DFT results

With r2SCAN-D4//PBE0-D3(BJ), we obtain for the gas-phase reaction As(nPr)3 → AsH(nPr)2 + propene (remark: not checked against measurements) a reaction enthalpy at 298 K of 99.1 kJ/mol.
Calculations on t-phase (P42/nmc) HfO₂ with W dopants on 6.25% and compensating vacancies on 3.12% of the cation sublattice (stress-free, one quasi-random Hf29W2O64 cell) with r2SCAN+rVV10 (remark: not checked against measurements; the tetragonal cell is distorted, and is tetragonal only on average; the cell is held, and may deform if free) yield a mean optical permittivity of 4.76.
Calculations on the reaction [CH3S]* + MoCl5 → Cl* + [CH3S]MoCl4 at a full inhibitor layer of methanethiol (bound by MeSH → CH3S* + ½ H2; 8.1 per nm²), less one molecule per cell, on bare tungsten(110) (1.48 nm² cell) with r2SCAN+rVV10 (remark: not checked against measurements; from a constrained structure, not a true saddle; the products lie above the transition state; the reference layer relaxed to a lower form) yield a transition-state energy (relative to the separated reactants) of -1.23 eV.
With r2SCAN meta-GGA, we obtain for V_Cu in cuprite copper(I) oxide (charge -1) (remark: such values missed their lab check) an initial-state O 1s binding-energy shift from the perfect crystal (mean over 2 atoms 1.6 Å from the defect's centre) of -1.61 eV and an initial-state O 1s binding-energy shift from the perfect crystal (mean over 2 atoms 3.5 Å from the defect's centre) of -0.47 eV.
Calculations on a single Al vacancy on Al₃Ta(101) (D0_22 phase, Al termination) (ideal cut, lowest-energy termination) with DFT (PBEsol) (remark: not checked against measurements; this ideal face wouldn't be stable in equilibrium) yield an effective formation energy (against the bulk, stoichiometric crystal at 300 °C) of 0.34 eV.
Calculations on wurtzite GaN with Zn on 4.17% of the cation sites and Si on 4.17% of the cation sites (stress-free, one quasi-random Ga44Zn2Si2N48 cell) with DFT-LDA (remark: the same calculation in HSE06 missed its lab check) yield a calculated band gap (counting any defect levels) of 1.98 eV.
With RPBE, we obtain for the jump of one host Si atom into a neighboring Si vacancy in MoSi2 (I4/mmm) (2.58 Å jump with fractional vector 0, 0, 0.33) (remark: not checked against measurements) an energy barrier of 1.16 eV.
Calculations on an O vacancy holding one H in amorphous InGaZnO4 (mean over sites, Fermi level at the conduction band minimum, against ½O2 and ½H2) with r2SCAN meta-GGA (remark: a learned potential made the glass; not checked against measurements; some of its traps are shallow in r2SCAN, and may ionise in a larger cell) yield a formation energy (charge -1) of 5.07 eV.
With HSE06 hybrid DFT, we obtain for the (Cuᵢ–C_Si) defect complex in α-quartz silica (in its lowest form at each charge) (remark: not checked against measurements) a transition level above valence band (+2/+1) of 2.05 eV, a pressure coefficient of the transition level's height above the valence band (+2/+1) of -96 meV/GPa and a pressure coefficient of the transition level's depth below the conduction band (+2/+1) of 201 meV/GPa.
Calculations on C overlayer of adatoms on Si-terminated Mo₅Si₃(110) (1.01 nm² cell) with optB88-vdW//rev-vdW-DF2 (remark: not checked against measurements) yield a mean formation energy per adsorbate (1.0 per nm², against CH4(g) and H2(g)) of 2.11 eV.
Calculations on an N vacancy near the interface of Si₃N₄ deposited on the polar faces of Al₀.₂₅Ga₀.₇₅N (2.3 Å into the amorphous Si3N4 from interface 2, the N face, (000-1), of Al0.25Ga0.75N against Si3N4, at a site bonded to 3 Si) with HSE06 hybrid DFT (remark: one site in one model; the defect moves or rebonds away from this site) yield a net spin moment (charge state +2) of 1 μB, a shortest distance across the vacancy, Si-Si (charge state +2) of 3.16 Å and a largest Hirshfeld spin of one atom, on Si (charge state +2) of 0.52 μB.
With TASK on r2SCAN geometries, we obtain for InGaZnO₄ (R3m) containing 1.4×10²¹ cm⁻³ of Ti_Zn defects (11.1% of Zn sites) (crystal with Ga and Zn in separate layers, periodic array of neutral dopants, at the undoped r2SCAN lattice, no spin-orbit coupling) (remark: not checked against measurements) a mean energy of the second-lowest majority-spin Ti d level in the conduction band (above the valence band edge) of 4.63 eV, a bottom of the second-lowest majority-spin Ti d level in the conduction band (above the valence band edge) of 4.60 eV, a top of the second-lowest majority-spin Ti d level in the conduction band (above the valence band edge) of 4.73 eV, a filling of the second-lowest majority-spin Ti d level in the conduction band of 0.0 % and a share on Ti of the second-lowest majority-spin Ti d level in the conduction band of 76 %.
With DFT-LDA, we obtain for antipolar orthorhombic (Pbca) Hf0.5Zr0.5O2 with Al on 9.38% of the cation sites and P on 9.38% of the cation sites (stress-free, one quasi-random Hf13Zr13Al3P3O64 cell) (remark: not checked against measurements) an energy relative to the monoclinic phase of 140.6 meV per formula unit.
Calculations on B at the Σ5 (210)[001] symmetric tilt grain boundary in fcc Rh (one solute atom per 0.81 nm²) with r2SCAN meta-GGA (remark: not checked against measurements; the host has moments that may be an artifact) yield a free-surface segregation energy from an interstitial site in bulk Rh (negative if bound) (solute left where the cleavage finds it) of -0.77 eV.
With rev-vdW-DF2//r2SCAN+rVV10, we obtain for the reaction RuCp2 → C10H9Ru* + H* (by C-H scission, on the surface's metal atoms; RuCp2 = bis(cyclopentadienyl)ruthenium) at a full inhibitor layer of bis(dimethylamino)dimethylsilane (bound by SiMe2(NMe2)2 → SiC4H12N* + C2H6N*; 1.1 per nm²) on clean TiN (100) facet (1.78 nm² cell) (remark: not checked against measurements; its electronic state is in doubt) an activation barrier (from the adsorbed state) of 1.95 eV.
With r2SCAN ΔSCF on r2SCAN+rVV10 geometries, we obtain for an In atom (in CH3In; bonded to C, and to 3 Ru of the surface) of reacted InMe3 (split into CH3In (on Ru) and 2 × CH3 (on Ru)) on (2×2)-O_hcp/Ru(0001) at θ_O = 0.25 (coverage 0.99 per nm²) (remark: its lab check passed, but had no case like this; its calibration, in a metal, may not carry over; other products may be lower) a core-level In 3d5/2 binding energy (from the Fermi level, calibrated to one measured line) of 444.01 eV.